{"compound": "interfacial N dangling bond backed by two Si and one Ga, with F added, in Si3N4 on the polar faces of GaN", "system": "interface 1, GaN (0001) (Ga face)/amorphous Si3N4, d = 1.3 Å into the Si3N4", "method": "r²SCAN", "remark": "one site in one model; the glass itself may hold the carrier; a lower structure may be missing; the passivant doesn't stay bonded at the defect; the defect moves or rebonds away from this site; the same calculation in HSE06 missed its lab check", "(-1/-2) charge transition level above the VBM of GaN [eV]": 0.93}
{"compound": "Ga vacancy near the interface of coherently strained Al0.25Ga0.75N on GaN(0001)", "system": "1.6 Å into GaN from interface 2, N-polarity (000-1) face of GaN touching Al0.25Ga0.75N, 4 bonds to N", "method": "r²SCAN", "remark": "one site in one model; the same calculation in HSE06 missed its lab check", "(0/-1) charge transition level above the VBM of GaN [eV]": 0.90, "(-1/-2) charge transition level above the VBM of GaN [eV]": 1.33, "(-2/-3) charge transition level above the VBM of GaN [eV]": 1.75}
{"compound": "C on Ga's site with added H near the interface of Al2O3 on GaN(0001)", "system": "d = 1.3 Å into GaN, interface 1: Ga-polar GaN(0001)/Al2O3", "method": "r²SCAN", "remark": "one site in one model; a metastable level in HSE06; the passivant doesn't stay bonded at the defect; its depth differs with its charge; the same calculation in HSE06 missed its lab check", "(+2/+1) charge transition level above the VBM of GaN [eV]": 1.75}
{"compound": "an N vacancy with added O near the interface of SiO2 on GaN(1-100)", "system": "0.5 Å into the GaN from interface 1", "method": "TASK", "remark": "one site in one model; the same calculation in HSE06 missed its lab check", "(+1/-1) charge transition level above the VBM of GaN [eV]": 2.52}